Calculated properties

| crystal | space group | case | method | result |
|---|---|---|---|---|
| hcp Cu | P6$_{3}$/mmc, No. 194 | (0001) slab, 12.6-Å-thick slab | PBE | mean nearest-neighbour distance 2.567 Å; height difference between the highest and lowest nuclei in the film 10.47 Å; smallest interatomic separation 2.564 Å |
| Tl$_{2}$SnCl$_{6}$ | Fm$\bar{3}$m, No. 225 | (1 1 1) slab, 5.9-Å-thick slab | PBE | mean nearest-neighbour distance 2.645 Å; height difference between the highest and lowest nuclei in the film 2.834 Å; smallest interatomic separation 2.476 Å |
| Si$_{2}$CGe | Pmn2$_{1}$, No. 31 | (1 0 0) slab, 6.8-Å-thick slab | PBEsol | mean nearest-neighbour distance 1.975 Å; height difference between the highest and lowest nuclei in the film 6.186 Å; smallest interatomic separation 1.803 Å |
| Pt$_{2}$GeSi | Pmc2$_{1}$, No. 26 | (0 1 0) slab, 18.3-Å-thick slab | PBE | mean nearest-neighbour distance 2.428 Å; height difference between the highest and lowest nuclei in the film 16.82 Å; smallest interatomic separation 2.340 Å |
| Co | Fm-3m | (110) surface, 8.6 Å film | PBEsol | mean nearest-neighbour distance 2.361 Å; height difference between the highest and lowest nuclei in the film 7.133 Å; smallest interatomic separation 2.332 Å |
| β-MoGe$_{2}$ | I4/mmm, No. 139 | (0 0 1) slab, 4.1-Å-thick slab | PBEsol | mean nearest-neighbour distance 2.613 Å; height difference between the highest and lowest nuclei in the film 2.587 Å; smallest interatomic separation 2.587 Å |
| 2H-ZnSe | - | (10$\bar{1}$0) slab, 3.4-Å-thick slab | PBEsol | mean nearest-neighbour distance 2.369 Å; height difference between the highest and lowest nuclei in the film 1.676 Å; smallest interatomic separation 2.369 Å |
| HfZr$_{2}$SeS$_{5}$ | - | two-dimensional (2D) nanosheet | PBEsol | mean nearest-neighbour distance 2.548 Å; distance between the outermost atomic planes 3.069 Å; lattice parameter along the a axis 6.297 Å; lattice constant b 10.91 Å; average bond length from Hf to its 6 closest atoms 2.553 Å; average bond length from Zr to its 6 closest atoms 2.569 Å |
| HfMoP | P$\bar{6}$2m, No. 189 | (10$\bar{1}$0) slab, 17.8-Å-thick slab | PBEsol | mean nearest-neighbour distance 2.540 Å; height difference between the highest and lowest nuclei in the film 16.32 Å; smallest interatomic separation 2.400 Å |
| L10 NiFe | P4/mmm | (110) surface, 8.7 Å film | PBEsol | mean nearest-neighbour distance 2.439 Å; height difference between the highest and lowest nuclei in the film 6.960 Å; smallest interatomic separation 2.423 Å |
| VPtSi | F$\bar{4}$3m, No. 216 | (1 1 0) slab, 6.1-Å-thick slab | PBEsol | mean nearest-neighbour distance 2.430 Å; height difference between the highest and lowest nuclei in the film 4.075 Å; smallest interatomic separation 2.370 Å |
| Hf$_{3}$ZrN$_{4}$ | Imm2, No. 44 | (1 0 0) slab, 6.2-Å-thick slab | LDA | mean nearest-neighbour distance 2.111 Å; height difference between the highest and lowest nuclei in the film 4.662 Å; smallest interatomic separation 2.041 Å |